DFT (r2SCAN) run on a-InGaO (In:Ga = 1:2), In atom (neighbours O at 2.06, 2.10, 2.31 and 2.32 Å; nearest metal Ga at 3.06 Å; 2.08 Å from the defect) at an O vacancy (charge +1; the missing O was bonded to 2 In and 1 Ga; nearest metals Ga at 1.9 Å, In at 2.1 Å, In at 2.4 Å, Ga at 3.0 Å and Ga at 3.4 Å) (remark: a learned potential made the glass; this form is never the stable one in HSE06) finished: s-channel spin population in the atom's projector augmented-wave sphere = 0.065 electrons, atomic p spin population (PAW sphere) = 0.041 electrons, local d spin magnetization in the PAW sphere = 0.007 electrons
r²SCAN+rVV10 run on MeCHO adsorbed on hydroxylated monoclinic HfO2(-111), with 2.3 terminal OH and 2.3 bridging OH per nm², molecularly adsorbed at 0.76 per nm² (remark: a bond of the surface opens) finished: length of the shortest adsorbate-to-surface O-Hf bond = 2.02 Å, length of the shortest adsorbate-to-surface C-O bond = 1.47 Å, largest C-O bond length change upon adsorption = 0.165 Å, largest adsorption-induced change in C-C bond length = 0.020 Å, largest C-H bond length change upon adsorption = -0.015 Å
transition-state theory on RPBE with r²SCAN+rVV10's prefactor run on Al/Al(111), single adatom at a B-type step with alternating Al and Sb edge atoms (remark: the same calculation in r2SCAN+rVV10 missed its lab check on barriers; the added element's arrangement is assumed; only a scale, as the barrier is under 3 kT) finished: single-path rate of terrace migration by hopping at 25 °C = 2.2e+11 s⁻¹, single-path rate of terrace migration by hopping at 100 °C = 3.9e+11 s⁻¹, single-path rate of terrace migration by hopping at 250 °C = 7.3e+11 s⁻¹, single-path rate of terrace migration by hopping at 400 °C = 1e+12 s⁻¹
harmonic transition-state theory on RPBE//rev-vdW-DF2 run on formation of adsorbed EtCp and SiCl2 from adsorbed cyclo[C(CH2CH3)(SiCl2)CHCHCHCH] on CsCl-type RuSi(110) terminated by both ruthenium and silicon finished: log10 of the forward rate coefficient in s⁻¹ at 200 °C = 5.2, log10 of the forward rate coefficient in s⁻¹ at 300 °C = 6.7, log10 of the forward rate coefficient in s⁻¹ at 400 °C = 7.9, log10(k_rev/s⁻¹) at 300 °C, per site at unit coverages = 4.3
r²SCAN ΔSCF on r²SCAN+rVV10 geometries run on clean TiN(100) surface, O atom (in C5H2F5O2; bonded to H and C, and to Ti of the surface; donating an H bond to O) of reacted hexafluoroacetylacetone (enol) (split into C5H2F5O2 (on Ti) and F (on Ti)), surface coverage 0.86 nm⁻² (remark: its lab check passed, but had no case like this; other products may be lower) finished: O 1s binding energy (referenced to the Fermi level, calibrated to one measured line) = 534.13 eV
rev-vdW-DF2 run on SiF2I2* on the Si-terminated hexagonal MoSi2(10-11) surface finished: ZPE change on adsorption = 0.02 eV, q_Bader(ads) = 0.01 e, adsorption-induced work function shift Δφ for a surface area of 1.07 nm² per adsorbate = -0.02 eV, highest harmonic vibrational frequency of the adsorbate = 918 cm^-1
hybrid DFT (HSE06) run on beta-Si3N4, Ta in an interstitial position, charge +2, spin 3/2, about S6 symmetry, nucleus: Si with 4 N at 1.72 to 1.74 Å, 4.55 Å from the atom with the most spin, mean of 6 alike (remark: the isotropic part lacks core polarization) finished: ²⁹Si principal hyperfine coupling constant (smallest in magnitude) = -0.15 MHz, middle principal silicon-29 HFC value by magnitude = -0.42 MHz, largest-magnitude principal component of A(²⁹Si) = -0.63 MHz
TASK on r²SCAN geometries run on GaN:Cd (P6₃mc) with [Cd] = 9.2×10²⁰ cm⁻³ (2.08% of Ga sites), without spin-orbit coupling, periodic arrangement of neutral dopant atoms, undoped bulk r2SCAN cell dimensions (remark: not checked against measurements) finished: VBM position above E_F in the charged, jellium-compensated undoped cell with the same hole count = 0.136 eV
HSE06+D3(BJ) run on an O dangling bond (backed by three Hf) with added H near the interface of amorphous HfO2 on monolayer MoS2, 2.0 Å into the amorphous HfO2 from interface 1 (remark: one site in one model; a lower structure may be missing; not checked against measurements) finished: binding energy (positive if bound) relative to a free H atom (Fermi level at mid-gap of monolayer MoS2) = 3.99 eV, binding energy (positive if bound) relative to a free H atom (Fermi level at the CBM of monolayer MoS2) = 2.93 eV
hybrid DFT (HSE06) run on interstitial H in amorphous In-Ga-Zn-O with an In:Ga:Zn atomic ratio of 3:1:2, structure 1, 168 atoms per cell, E_F = E_C, μ = ½E(H2) (remark: a learned potential made the glass; the activation energy is too high, to judge by measurements) finished: ΔE_f(min) + ΔE_m(long-range) for charge state +1 = -0.26 eV
hybrid DFT (HSE06) run on Zn/Ti co-substituted wurtzite Al0.67Sc0.33N with cation-site fractions of 2.08% Zn and 2.08% Ti, relaxed lattice parameters and positions (zero stress), one Al30Sc16TiZnN48 SQS, no configurational averaging (remark: this method missed its lab check) finished: calculated bandgap energy (counting any defect levels) = 4.13 eV
PBEsol on HSE06 geometries run on α-quartz SiO2, Si-site Ge neighboring Si-site B, charge 0, spin 1/2, about C1 symmetry, nucleus: O with 1 Ge at 1.77 Å, with the most spin finished: isotropic hyperfine interaction with the oxygen-17 nucleus = -18.6 MHz, anisotropic ¹⁷O hyperfine coupling constant b (A∥ = a + 2b) = -120 MHz, e²qQ/h for ¹⁷O = -12.3 MHz, integrated spin magnetization in the atom's Voronoi volume = 0.839 electrons
DFT (r2SCAN) run on extra molybdenum atom in organosilicate glass (SiCOH) with one methyl group per three Si, charge state q = +1, electron chemical potential at midgap, average over the cells' most stable sites (remark: not checked against measurements; the glass is a bond-switching model) finished: incorporation energy with respect to bulk Mo = 4.46 eV, insertion energy relative to an isolated Mo atom = -1.15 eV
rev-vdW-DF2 run on elementary step SiCl4* + * → SiCl3* + Cl* on Rh(111) (remark: the saddle is mainly another motion than the bond's breaking) finished: TS Si···Cl distance (bond cleavage) = 2.09 Å, ν_imag of the transition state (magnitude, slab frozen) = 105 cm^-1, q_ads(TS), net Bader charge = -0.03 e, ZPE correction to E_a,fwd = -0.02 eV
r²SCAN+rVV10 on rescaled rev-vdW-DF2 geometries run on atomic C on the Si-terminated tetragonal WSi2(112) surface, C coverage 1.2 atoms/nm², lowest-energy site (remark: the same calculation in rev-vdW-DF2 missed its lab check on pure metals) finished: adsorption energy of carbon with respect to gaseous CH4 less 2 H2 (negative values are exothermic) = 2.34 eV
DFT (LDA) run on rutile-structured TiO2 with Ti-site Si substitution (1 in 8 f.u.), film orientation (110), coherent with RuO2 substrate, space group P1, ideal rutile basis with a ≤ b (remark: the same calculation in r2SCAN+rVV10 missed its lab check; for one orientation of the dopants; the cell is polar, so this may be a frozen ferroelectric's response; r2SCAN+rVV10 missed a lab check of how strain shifts anatase's soft mode; undoped rutile TiO2 comes out much too soft) finished: soft phonon frequency for polarization along a = 65 cm^-1, b-axis soft-mode frequency = 22 cm^-1, soft-mode frequency along the c axis = 22 cm^-1, soft-mode share of the a-axis lattice permittivity = 0.18, b-axis soft-mode contribution normalized to the b-axis ionic dielectric constant = 0.29, soft-mode dielectric strength normalised to the sum over all polar phonons (E ∥ c) = 0.10
ωB97M(2)//PBE0-D3(BJ) run on gaseous TiI2 finished: triplet → BS singlet spin-state energy ΔE = 39.2 kJ/mol
DD-RSH-CAM run on Si, Ta in an interstitial position finished: nearest-neighbour Ta–Si distance, charge state +2 = 2.50 Å, nearest-neighbour Ta–Si distance, charge state +1 = 2.43 Å, nearest-neighbour Ta–Si distance, charge state 0 = 2.43 Å, nearest-neighbour Ta–Si distance, charge state -1 = 2.43 Å
HSE06-D3(BJ)//r²SCAN+rVV10 run on otherwise clean Ge(001)-2×1 under −1.5% in-plane strain, reaction H* + H* → H2(g) (recombinative desorption) at neighbouring atoms of two dimers in one row (Ge-H and Ge-H), slab model with a 2.48 nm² lateral cell (remark: r2SCAN+rVV10 missed its lab check on barriers) finished: activation energy barrier (E_a) = 1.56 eV, barrier for the back reaction of the adsorbed products = 0.73 eV
RPBE//rev-vdW-DF2 run on elementary step CHCHO* + * → C2H2* + O* on Mo(321) (remark: not checked against measurements) finished: reaction energy for separately adsorbed reactants and products = -1.77 eV
hybrid DFT (HSE06) run on AuCd-type MoIr (remark: not checked against measurements) finished: Sharvin conductance per unit area through the (111) plane = 1.12 ×10¹⁵ S/m², ballistic conductance per area, mean over all planes = 1.08 ×10¹⁵ S/m²
RPBE//rev-vdW-DF2 run on adsorbed Al(CH3)F on Al/Rh-terminated RhAl(110) (remark: the same calculation in rev-vdW-DF2 missed its lab check) finished: formation energy taking Al(s), CH4(g), HF(g) and H2(g) as the reference states = -1.84 eV
DFT (r2SCAN) run on 4H-SiC, O in an interstitial position neighboring N in an interstitial position, energetically preferred configuration in each charge state (remark: not checked against measurements) finished: lowest of the three principal elastic dipole components, charge +2, Fermi level pinned to the VBM (positive = lattice dilation) = 12.0 eV, P_2 (principal elastic dipole components ordered P_1 ≤ P_2 ≤ P_3, positive = expansive), q = +2, E_F = E_VBM = 14.0 eV, elastic dipole tensor, max. principal value (q = +2, E_F at VBM, > 0 for expansion) = 48.4 eV
r²SCAN+rVV10 run on polar orthorhombic (Pca21) ZrO2 with La on 3.12% of the cation sites and Cl on 1.56% of the anion sites, stress-free, one quasi-random Zr31LaO63Cl cell finished: mean static dielectric constant at fixed strain = 25.7, κ along the long axis a (static, fixed strain) = 22.0, static dielectric constant along b at fixed strain = 27.8, static dielectric constant parallel to the polarization axis c at constant strain = 27.2
DD-RSH-CAM run on cubic AlP, Al-site Na finished: nearest-neighbour Na–P distance, charge state +2 = 2.73 Å, displacement of Na from the lattice site in charge state +2 = 0.77 Å, nearest-neighbour Na–P distance, charge state +1 = 2.70 Å, displacement of Na from the lattice site in charge state +1 = 0.75 Å, nearest-neighbour Na–P distance, charge state 0 = 2.63 Å, displacement of Na from the lattice site in charge state 0 = 0.29 Å
PBEsol on r²SCAN+rVV10 geometries run on a free-standing (001) film of 6 cation layers cut from polar orthorhombic (Pca21) ZrO2, polar axis c, 1×2 cell, with 2 × (OH⁻ added on the positive face and H⁺ added on the negative face), doped with 1 Ge for Zr per 53 Å² cell, dopants in the middle layers (remark: not checked against measurements; sensitive to the arrangement of H; its sign can depend on which middle layer the dopants took) finished: doping-induced change in the vacuum level difference (positive polar surface minus negative polar surface) = 0.79 eV
DFT (r2SCAN) run on Ga1 N1, F in an interstitial position, total magnetization (μB): 1 for q = 0, 0 for q = -1 (remark: one charge is never the lowest (negative U)) finished: configuration-coordinate difference ΔQ between the q = 0 and q = -1 equilibrium geometries = 5.56 amu^½ Å, max. atomic displacement, 0/-1 = 0.53 Å
r²SCAN+rVV10 run on W(NtBu)2(NMe2)2 adsorbed on hydroxylated anatase TiO2(001), with 4.7 terminal OH per nm², molecularly adsorbed at 0.39 per nm² (remark: the real surface's reconstruction is left out) finished: surface preparation energy (distortion to the adsorption geometry) = 1.91 eV, E(adsorbate in adsorbed geometry) − E(relaxed free adsorbate) = 1.53 eV, interaction term of the adsorption energy, with adsorbate and surface in their deformed geometries = -5.27 eV, nonlocal dispersion contribution to the adsorption energy = -1.17 eV
PBE0-D3(BJ)/SMD//B3LYP-D4 run on aqueous oxidation of the Si-C bond of SiF3-CH3 (a cluster model of a low-k organosilicate) by HO2⁻, extra explicit H2O: 3, etchant: 1 mol/L, reaction type: multistep oxidation (remark: this method missed its lab check; the change with temperature is unreliable; B3LYP-D4 and ωB97M-V disagree, so the saddle may be misplaced) finished: per-bond log10 TST rate (rate in s⁻¹) for 1 M etchant at T = 80 °C = -3.0
RPBE on rescaled r²SCAN geometries run on Pt (Fm-3m), B at a vacancy trap site, 5-fold Pt-coordinated B, including the cost of creating the vacancy, α-rhombohedral B reference state (remark: not checked against measurements; run without spin, though r2SCAN would give the crystal moments) finished: solution energy without ZPE correction = -0.02 eV
harmonic transition-state theory on RPBE//rev-vdW-DF2 run on *AlH3Cl → *AlH2Cl + *H on theta-CuAl2(001) (Al-terminated) finished: log10 of the forward rate coefficient in s⁻¹ at 200 °C = 9.0, log10 of the forward rate coefficient in s⁻¹ at 300 °C = 9.9, log10 of the forward rate coefficient in s⁻¹ at 400 °C = 10.5, log10(k_rev/s⁻¹) at 300 °C, per site at unit coverages = 10.0
B2GP-PLYP-D3(BJ)//ωB97X-D3(BJ) run on gaseous WF2, name: tungsten difluoride (remark: the singlet is spin-contaminated, so the true gap is probably about twice this; a ground state's spin is unsure) finished: ΔE_elec(singlet − triplet) = 0.28 eV